Calculated properties

Task: estimate the DFT-HSE06 result for Pb2O3 (space group Pnma).
Answer: lattice constant a 5.987 Å, length of lattice vector b 8.438 Å, unit-cell parameter c 5.863 Å, density 10.37 g/cm³, mean nearest-neighbour (NN) spacing 2.217 Å and minimum distance between any two atoms 2.154 Å
In experiments on Pb2O3 (P21/c), the density is 10.05 g/cm³ (298 K).

Task: estimate the DFT-r2SCAN result for Nb2Ru (space group P-3m1).
Answer: lattice constant a 4.527 Å, unit-cell parameter c 5.531 Å, density 9.706 g/cm³, mean nearest-neighbour (NN) spacing 2.748 Å and minimum distance between any two atoms 2.740 Å